Calculated properties

formula; system; method; remark; result
bare (110) face of NiAl; "reaction HfCl4 → HfCl3* + Cl* at a full inhibitor layer of butanethiol (bound by BuSH → C4H9S* + ½ H2; 6.5 per nm²), less one molecule per cell,, cell footprint 0.92 nm²"; optB88-vdW//r²SCAN+rVV10; "not checked against measurements; the reference layer relaxed to a lower form"; "transition-state energy relative to the separated reactants 1.16 eV; transition-state energy relative to the adsorbed state 1.70 eV; ΔE_TS = E_TS(with inhibitor) − E_TS(without inhibitor), best site on each surface 2.15 eV; ΔE, separated reactants → adsorbed products -0.08 eV"
disordered RuO2 layer on Ru(0001), with 3.8 OH per nm² (a model of ruthenium's native oxide); "reaction O-H* + Hf(NMe2)4 → O-Hf(NMe2)3* + HNMe2 (Hf(NMe2)4 = tetrakis(dimethylamido)hafnium) at a full inhibitor layer of pyridine (bound by pyridine → pyridine*; 1.9 per nm²), less one molecule per cell,, 1.57 nm² cell"; optB88-vdW//r²SCAN+rVV10; "not checked against measurements; from a constrained structure, not a true saddle; its electronic state is in doubt; one patch of a glass that a learned potential made"; "transition-state energy relative to the separated reactants -2.92 eV; ΔE_TS = E_TS(with inhibitor) − E_TS(without inhibitor), best site on each surface 0.30 eV"
amorphous SiO2 surface with an OH density of 4.1 nm⁻²; "reaction O-H* + RuCpEt(CO)2 → O-RuEt(CO)2* + CpH (RuCpEt(CO)2 = dicarbonyl(cyclopentadienyl)(ethyl)ruthenium) at a full inhibitor layer of bis(dimethylamino)dimethylsilane (bound by SiMe2(NMe2)2 + H* → SiC4H12N* + C2H7N; 2.1 per nm²), less one molecule per cell,, cell footprint 1.45 nm²"; optB88-vdW//r²SCAN+rVV10; "not checked against measurements; one patch of a glass that a learned potential made; the reference layer relaxed to a lower form; the slab has a lower form"; "transition-state energy relative to the separated reactants 1.05 eV; transition-state energy relative to the adsorbed state 2.07 eV; ΔE_TS = E_TS(with inhibitor) − E_TS(without inhibitor), best site on each surface 0.92 eV; ΔE, separated reactants → adsorbed products 0.52 eV; ΔE_r for non-interacting reactants going to non-interacting products 0.43 eV"
clean Ru(0001); "reaction [C8H17S]* + Hf(NMe2)4 → NMe2* + [C8H17S]Hf(NMe2)3 (Hf(NMe2)4 = tetrakis(dimethylamido)hafnium) at a full inhibitor layer of 1-octanethiol (bound by OctSH → C8H17S* + ½ H2; 5.7 per nm²), less one molecule per cell,, cell footprint 1.57 nm²"; r²SCAN+rVV10; "not checked against measurements; from a constrained structure, not a true saddle; the reference layer relaxed to a lower form"; "transition-state energy relative to the separated reactants 3.87 eV; transition-state energy relative to the adsorbed state 4.49 eV"
clean Cu(111); "reaction C2H2N3* + H2O → triazole + OH* at a full inhibitor layer of 1,2,4-triazole (bound by triazole → C2H2N3* + ½ H2; 5.4 per nm²), cell footprint 1.48 nm²"; rev-vdW-DF2//r²SCAN+rVV10; "r2SCAN+rVV10 missed its lab check on layers' densities and losses; from a constrained structure, not a true saddle"; transition-state energy relative to the separated reactants 0.09 eV
amorphous HfO2 surface with an OH density of 6.7 nm⁻²; "reaction [C8H17S]* + Hf(NMe2)4 → NMe2* + [C8H17S]Hf(NMe2)3 (Hf(NMe2)4 = tetrakis(dimethylamido)hafnium) at a full inhibitor layer of 1-octanethiol (bound by OctSH + OH* → C8H17S* + H2O; 4.2 per nm²), cell footprint 1.19 nm²"; optB88-vdW//r²SCAN+rVV10; "not checked against measurements; a higher saddle may lie on the way; from a constrained structure, not a true saddle; one patch of a glass that a learned potential made"; "transition-state energy relative to the separated reactants 2.01 eV; transition-state energy relative to the adsorbed state 2.91 eV"
silicon (100)-(2×1) surface in which every dimer carries one OH group and one hydrogen atom (OH always on the same side of the row); "reaction Ru(tmm)(CO)3 → Ru(tmm)(CO)2* + CO (Ru(tmm)(CO)3 = tricarbonyl(trimethylenemethane)ruthenium) at a full inhibitor layer of (dimethylamino)trimethylsilane (bound by SiMe3(NMe2) + H* → SiC3H9* + C2H7N; 3.4 per nm²), less one molecule per cell,, cell footprint 1.18 nm²"; r²SCAN+rVV10; "not checked against measurements; from a constrained structure, not a true saddle"; "transition-state energy relative to the separated reactants 1.26 eV; transition-state energy relative to the adsorbed state 2.02 eV; ΔE_TS = E_TS(with inhibitor) − E_TS(without inhibitor), best site on each surface 0.10 eV"
bare (100) face of TiN; "reaction [C4H7O2]* + MoO2Cl2 → Cl* + [C4H7O2]MoO2Cl* at a full inhibitor layer of butanoic acid (bound by nPrCOOH → C4H7O2* + ½ H2; 5.6 per nm²), cell footprint 1.78 nm²"; r²SCAN+rVV10; "not checked against measurements; from a constrained structure, not a true saddle; the constraint may raise the top"; transition-state energy relative to the separated reactants 0.97 eV
clean W(110); "reaction MoF6 → MoF5* + F* at a full inhibitor layer of aniline (bound by aniline → C6H6N* + ½ H2; 2.7 per nm²), cell footprint 1.48 nm²"; optB88-vdW//r²SCAN+rVV10; "not checked against measurements; from a constrained structure, not a true saddle"; "transition-state energy relative to the separated reactants -1.80 eV; transition-state energy relative to the adsorbed state 0.34 eV; ΔE_TS = E_TS(with inhibitor) − E_TS(without inhibitor), best site on each surface 0.91 eV"
Si0.5Ge0.5(100) with Si-OH and Ge-H on every dimer, zigzagging between the two sides of the row; "reaction O-H* + Hf(NMe2)4 → O-Hf(NMe2)3* + HNMe2 (Hf(NMe2)4 = tetrakis(dimethylamido)hafnium) at a full inhibitor layer of (dimethylamino)trimethylsilane (bound by SiMe3(NMe2) + H* → SiC3H9* + C2H7N; 3.3 per nm²), less one molecule per cell,, cell footprint 1.22 nm²"; HSE06-D3(BJ)//r²SCAN+rVV10; "not checked against measurements; from a constrained structure, not a true saddle; one random arrangement of the alloy"; "transition-state energy relative to the separated reactants -0.65 eV; transition-state energy relative to the adsorbed state 0.20 eV"
bare Co(0001); "reaction Ru(tmm)(CO)3 → C7H5O3Ru* + H* (by C-H scission; Ru(tmm)(CO)3 = tricarbonyl(trimethylenemethane)ruthenium) at a full inhibitor layer of butylphosphonic acid (bound by BuPO3H2 → PC4H10O3* + ½ H2; 5.4 per nm²), 1.47 nm² cell"; r²SCAN+rVV10; "not checked against measurements; from a constrained structure, not a true saddle; the inhibitors move aside, over an unknown barrier"; "transition-state energy relative to the separated reactants 7.17 eV; transition-state energy relative to the adsorbed state 7.51 eV; ΔE_TS = E_TS(with inhibitor) − E_TS(without inhibitor), best site on each surface 9.56 eV"
W native oxide, modeled as a-WO3 with 4.1 OH/nm²; "reaction O-[C5H13O2Si]* + MoO2Cl2 → O-MoOCl2(O[C5H13O2Si])* at a full inhibitor layer of trimethoxy(propyl)silane (bound by Si(nPr)(OMe)3 + H* → SiC5H13O2* + CH4O; 2.0 per nm²), less one molecule per cell,, cell footprint 1.46 nm²"; r²SCAN+rVV10; "not checked against measurements; from a constrained structure, not a true saddle; one patch of a glass that a learned potential made"; "transition-state energy relative to the separated reactants 0.92 eV; transition-state energy relative to the adsorbed state 1.82 eV"